Computed values

rev-vdW-DF2//r2SCAN+rVV10 predicts that the ligand transfer F* + SiCl4 → Cl* + SiFCl3, which hands Cl to the added Zn atom (originally bonded to 5 F) on (110) surface of ZnF$_2$ with one extra ZnF$_2$ unit (periodic surface cell, 1.65 nm² in area) (remark: not checked against measurements) has an adsorption energy of the unreacted molecule (negative = exothermic) of -0.59 eV, an E(adsorbed products) − E(separated reactants) of -1.29 eV and a ΔE$_r$ between separated reactants and separated products, surface in its lowest-lying structure found of -0.91 eV.
DD-RSH-CAM + a hydrogenic model with r2SCAN's band mass gives Pd$_{\mathrm{Sb}}$ in BiSbTe$_3$ (No. 10) (chemically ordered alloy) (remark: an unsure finite-size correction; spin-orbit coupling matters here, and is left out; less sure for a partly filled d or f shell; this method missed its lab check) a (0/-) thermodynamic transition level above the valence band edge of 0.00 eV and a (0/-) thermodynamic transition level below the conduction band edge of 0.47 eV.
LAK on r2SCAN geometries predicts that an O atom (bonded to 4 Zn; to 3 Zn without the defect; 3.15 Å from the defect) at an O vacancy holding one H (charge +1; as H on metal; the missing O was bonded to 2 Ga and 1 Zn; nearest metals Ga at 2.1 Å, Zn at 2.3 Å, Ga at 2.4 Å, Ga at 3.0 Å and Zn at 3.2 Å) in non-crystalline Ga-Zn oxide of metal composition Ga:Zn = 1:2 (remark: such values missed their lab check; a learned potential made the glass; includes a lasting rearrangement of the glass) has a ¹⁷O quadrupole coupling C_Q (eQV_zz/h) of 1.58 MHz.
HSE06 predicts that an O$_{\mathrm{i}}$-P$_{\mathrm{Si}}$ pair in beta-Si$_3$N$_4$ (No. 176) (total magnetic moment 1 μB for q = -2 and 0 μB for q = -3, metastable configuration at q = -3) (remark: one charge is never the lowest (negative U); one vibration describes it poorly; such barriers missed their lab check, and real ones can be far lower) has a classical electron capture barrier at charge -2 from the configuration coordinate diagram of 0.74 eV, a non-radiative electron-capture barrier by Marcus theory, starting from charge state -2 of 0.06 eV and a hole capture barrier from Marcus theory (initial charge state -3) of 0.80 eV.
HSE06 ΔSCF on r2SCAN+rVV10 geometries gives a C atom (bonded to 3 H and C; C-C 1.55 Å) of intact adsorbed ZnEt2 on (0001)-oriented AlN with three-quarters of a monolayer of fluorine atoms, referenced to the topmost aluminum layer (adsorption density 1.00 nm⁻²) (remark: not checked against measurements; the slab has an unscreened polarization field; at best metastable, as a reacted form is lower; a bond of the surface opens) a core-level C 1s binding-energy shift relative to C bonded to 3 H and C in gaseous ZnEt2 of 1.12 eV.
r2SCAN gives an O atom (bonded to 2 In and 1 Zn at 1.82 to 2.10 Å) in a-In–Ga–Zn–O with cation ratio In:Ga:Zn = 5:1:6 (undefected host, quenched structure no. 5) (remark: such values missed their lab check; a learned potential made the glass) a ¹⁷O quadrupole coupling C_Q (eQV_zz/h) of 4.00 MHz and an EFG tensor asymmetry of 0.79.
HSE06 on r2SCAN geometries predicts that an In atom (bonded to 5 O; 3.56 Å from the defect) at interstitial H (charge -1; as H on metal; nearest metals In at 1.8 Å, In at 2.0 Å, Ga at 3.2 Å, Zn at 3.3 Å and Ga at 3.5 Å) in a-In–Ga–Zn–O with cation ratio In:Ga:Zn = 3:1:1 (remark: such values missed their lab check, which had only other elements; a learned potential made the glass; usually not the lowest form at this charge) has a quadrupole coupling constant C_Q of ¹¹⁵In of 244 MHz.
HSE06 predicts that a V$_{\mathrm{N}}$-S$_{\mathrm{N}}$ pair in BN (No. 216) (charge +1, spin 1/2, about Cs symmetry, nucleus: N with 4 B at 1.55 to 1.58 Å, 3.14 Å from the atom with the most spin, mean of 2 alike) (remark: a lower, rearranged state exists) has a ¹⁴N Fermi contact hyperfine constant of 11.0 MHz, a dipolar hyperfine coupling T of ¹⁴N (A∥ = A$_{iso}$ + 2T) of 0.99 MHz, a Voronoi atomic spin population ρ of 0.016 electrons, a PAW-sphere s spin population of the atom of 0.003 electrons and a p-projected spin magnetization within the atom's PAW sphere of 0.010 electrons.